- HfLiKTe<sub>3</sub> (Pnma, No. 62): r²SCAN static ε<sub>r</sub> 18.6
- Li<sub>2</sub>Si<sub>6</sub>O<sub>13</sub> (Aem2, No. 39): r2SCAN+rVV10 static ε<sub>r</sub> 4.5
- ZrTiS6 (Pm): r2SCAN+rVV10 static ε<sub>r</sub> 11.9
- 3R-zirconium dichloride: r2SCAN+rVV10 static ε<sub>r</sub> 9.2
- titanium azide trichloride (Cm, No. 8): r2SCAN+rVV10 static ε<sub>r</sub> 16.9
- Cs2Mo3O9(SeO3) (P63): r²SCAN static ε<sub>r</sub> 14.1
- Ir<sub>2</sub>ZnSe<sub>4</sub> (Fd-3m, No. 227): r2SCAN+rVV10 static ε<sub>r</sub> 13.5
- LiSbS<sub>2</sub> (C2/m, No. 12): r2SCAN+rVV10 static ε<sub>r</sub> 23.1
- Na2WSe4 (Pnma): r2SCAN+rVV10 static ε<sub>r</sub> 7.8
- AlNaSiS<sub>4</sub> (I222, No. 23): r²SCAN static ε<sub>r</sub> 9.4
- cesium metaborate (Cmc2<sub>1</sub>, No. 36): r²SCAN static ε<sub>r</sub> 6.5
- GaInPdTe<sub>4</sub> (I-4, No. 82): r2SCAN+rVV10 static ε<sub>r</sub> 14.7
- Be(N3)Cl (P21/m): r2SCAN+rVV10 static ε<sub>r</sub> 4.8
- SnSrLi<sub>2</sub>S<sub>4</sub> (I-42m, No. 121): r²SCAN static ε<sub>r</sub> 9.9
- orthorhombic barium carbonate (Pnma, No. 62): r²SCAN static ε<sub>r</sub> 7.4 [experimental value: static permittivity 8.53 (witherite, at 1 MHz)]
- sellaite (magnesium fluoride): r²SCAN static ε<sub>r</sub> 5.1 [experimental value: static permittivity 5 (bulk value)]
- PtNa<sub>2</sub>S<sub>2</sub> (Cmc2<sub>1</sub>, No. 36): r2SCAN+rVV10 static ε<sub>r</sub> 10.0
- Na<sub>4</sub>P<sub>2</sub>O<sub>7</sub> (P2<sub>1</sub>2<sub>1</sub>2<sub>1</sub>, No. 19): r²SCAN static ε<sub>r</sub> 5.7
- cubic double perovskite TaScBa<sub>2</sub>O<sub>6</sub>: r²SCAN static ε<sub>r</sub> 38.4
- CuBiS<sub>2</sub> (Cmc2<sub>1</sub>, No. 36): r²SCAN static ε<sub>r</sub> 19.9
- LiIO3 (P63): r²SCAN static ε<sub>r</sub> 7.6 [experimental value: static permittivity 6.6 (for longitudinal-wave transducer element)]
- NbK<sub>3</sub>O<sub>4</sub> (Pmn2<sub>1</sub>, No. 31): r²SCAN static ε<sub>r</sub> 5.1
- CuBiNa<sub>2</sub>Cl<sub>6</sub> (R3, No. 146): r2SCAN+rVV10 static ε<sub>r</sub> 7.2
- cadmium selenocyanate (P2<sub>1</sub>/c, No. 14): r²SCAN static ε<sub>r</sub> 15.1